Simulation summary

formula	space group	case	method	result
magnesium lanthanum nickel germanide (MgLa₂Ni₄Ge₃)	#115	neutral antisite nickel on the lanthanum sublattice (Ni_La), simulation box of 30 atoms	AM05	density of states within about 0.4 eV of the Fermi energy 0.708 states/eV per atom
Y-Pt-Al compound Y₄PtAl₃	#25	-	OFR2	density of states within about 0.4 eV of the Fermi energy 0.832 states/eV per atom
Ca2MnNi3As4	C222	P substituting for As (site 1 of 3), 1 in 12	optPBE-vdW	density of states within about 0.4 eV of the Fermi energy 0.515 states/eV per atom; spin polarization near EF 2.66 %; cell spin magnetic moment 10.12 Bohr magnetons; maximum site-projected spin moment 3.155 Bohr magnetons
In5Ga3	Fmmm	-	DFT-LDA	density of states within about 0.4 eV of the Fermi energy 0.435 states/eV per atom
lanthanum gold aluminum silicide (La₂Au₃Al₄Si₂)	#65	-	DFT (r2SCAN)	density of states within about 0.4 eV of the Fermi energy 0.347 states/eV per atom
Ta2Fe3Sn	P63/mmc	-	DFT-LDA	density of states within about 0.4 eV of the Fermi energy 1.036 states/eV per atom; spin polarization near EF 8.99 %; maximum site-projected spin moment 1.731 Bohr magnetons
Ru-Co compound RuCo	#156	manganese substitutional on cobalt (Mn_Co) (site 1 of 5), doped with 6.67% manganese	DFT (r2SCAN)	density of states within about 0.4 eV of the Fermi energy 1.000 states/eV per atom; spin polarization near EF -18.72 %; cell spin magnetic moment 26.83 Bohr magnetons; maximum site-projected spin moment 3.432 Bohr magnetons
Ru-Ni-Al compound Ru₃Ni₂Al₅	#10	manganese substitutional on ruthenium (Mn_Ru) (site 2 of 2), doped with 16.7% manganese	DFT (PBEsol)	density of states within about 0.4 eV of the Fermi energy 0.400 states/eV per atom; spin polarization near EF -26.32 %; cell spin magnetic moment 2.594 Bohr magnetons; maximum site-projected spin moment 2.417 Bohr magnetons
As₃Co₆MgSb	#187	neutral cobalt vacancy (V_Co) (4-fold site), simulation box of 33 atoms	DFT (PBEsol)	density of states within about 0.4 eV of the Fermi energy 0.724 states/eV per atom; spin polarization near EF -3.03 %; cell spin magnetic moment 1.419 Bohr magnetons; maximum site-projected spin moment 0.260 Bohr magnetons
Ru-Ir-Ag compound Ru₆IrAg	#123	copper substitutional on silver (Cu_Ag), 1 in every 4 substituted	DFT (r2SCAN)	density of states within about 0.4 eV of the Fermi energy 1.138 states/eV per atom
S₆Se₂Ta₃W	#44	neutral selenium vacancy (V_Se), simulation box of 24 atoms	rVV10	density of states within about 0.4 eV of the Fermi energy 0.380 states/eV per atom
Cs2Cu2CrTe4	C2/m	-	DFT (PBEsol)	density of states within about 0.4 eV of the Fermi energy 0.399 states/eV per atom; spin polarization near EF 22.14 %; maximum site-projected spin moment 3.047 Bohr magnetons